First-principles data

Co2Sn3Si (Pn-3m) by r2SCAN -> density 7.841 g/cm³, mean nearest-neighbour (NN) spacing 2.585 Å, a-axis lattice constant 5.969 Å, average bond length from Si to its 4 closest atoms 2.585 Å, average bond length from Sn to its 4 closest atoms 2.585 Å
TaWGe$_2$ (Pm, No. 6) by HSE06 -> DOS near E$_F$ (about ±0.2 eV) 0.389 states/eV per atom, average Fermi velocity 5.989 10⁵ m/s, G$_H$ 60.28 GPa, modulus of elasticity (Hill average) 163.5 GPa, isotropic Poisson ratio (VRH) 0.356, polycrystalline longitudinal sound velocity 4.582 km s⁻¹